Computed values

When the second transition state in the aqueous cleavage of the Si-Si bond of Si(OH)3-SiH2BH3⁻ (a cluster model of boron-doped silicon) by HF2⁻ (3 further explicit waters, etchant at 1 mol/L, associative path; at this point: Si-Si breaks and H transfer) is calculated with B3LYP-D4/C-PCM (remark: continuum solvation is poor at so high a charge), the internuclear distance of the scissile Si–Si bond to the leaving group is 3.289 angstrom and the imaginary frequency magnitude is 137 cm-1. When the third transition state in the aqueous oxidation of the Si-Si bond of Si(OH)3-SiH2OH (a cluster model of silicon) by H2O2 (3 further explicit waters, etchant at 1 mol/L, multistep oxidation; at this point: Si-O forms, Si-Si breaks, O-O breaks and 2 H transfers) is calculated with B3LYP-D4/C-PCM, the internuclear distance of the scissile Si–Si bond to the leaving group is 2.454 angstrom and the imaginary frequency magnitude is 473 cm-1. We ran B3LYP-D4/C-PCM on the first intermediate in the aqueous oxidation of the Si-Si bond of Si(SiH3)3-SiH3 (a cluster model of silicon) by H2O2 with HF (3 further explicit waters, etchant at 1 mol/L, its parts already together, multistep oxidation; at this point: with the bond whole) and found that its internuclear distance of the scissile Si–Si bond to the leaving group is 2.493 angstrom. We ran B3LYP-D4/C-PCM on the second transition state in the aqueous oxidation of the Si-Si bond of SiHF2-SiH3 (a cluster model of silicon) by peracetic acid with HF (3 further explicit waters, etchant at 1 mol/L, its parts already together, multistep oxidation; at this point: Si-O forms, Si-Si breaks, O-O breaks and H transfer) and found that its internuclear distance of the scissile Si–Si bond to the leaving group is 2.427 angstrom and its imaginary frequency magnitude is 441 cm-1. When the second transition state in the aqueous cleavage of the Si-Si bond of SiH(OH)-Si on an edge of a ten-atom cage cut from silicon and capped with H, as on a (100) face (a cluster model of silicon) by NH2O⁻ (3 further explicit waters, etchant at 1 mol/L, associative path; at this point: Si-Si breaks) is calculated with B3LYP-D4/C-PCM, the internuclear distance of the scissile Si–Si bond to the leaving group is 3.558 angstrom and the imaginary frequency magnitude is 44 cm-1. We ran B3LYP-D4/C-PCM on the intermediate in the aqueous cleavage of the Si-Si bond of Si(SiH3)F2-SiH3 (a cluster model of silicon) by water (2 further explicit waters, in pure water, associative path; at this point: adduct) and found that its internuclear distance of the scissile Si–Si bond to the leaving group is 2.355 angstrom, its silicon–oxygen distance in the new bond is 1.723 angstrom and its angle subtended at the central atom by the added group and the leaving group is 117 degrees. We ran B3LYP-D4/C-PCM on the second intermediate in the aqueous cleavage of the Si-Si bond of Si(OH)-Si at a corner of a ten-atom cage cut from silicon and capped with H, as on a (111) face (a cluster model of silicon) by HF2⁻ with NH4⁺ (3 further explicit waters, etchant at 1 mol/L, its parts already together, associative path; at this point: with the bond broken and a new group on the center) and found that its internuclear distance of the scissile Si–Si bond to the leaving group is 3.007 angstrom, its silicon–fluorine distance in the new bond is 1.699 angstrom and its angle subtended at the central atom by the added group and the leaving group is 175 degrees. When the first transition state in the aqueous cleavage of the Si-Si bond of Si(OH)3-Si(SiH3)(GeH3)2 (a cluster model of SiGe) by HF2⁻ (3 further explicit waters, etchant at 1 mol/L, associative path; at this point: Si-F forms) is calculated with B3LYP-D4/C-PCM, the internuclear distance of the scissile Si–Si bond to the leaving group is 2.332 angstrom, the imaginary frequency magnitude is 154 cm-1, the length of the forming Si–F bond is 2.315 angstrom and the forming bond–leaving group bond angle is 77 degrees.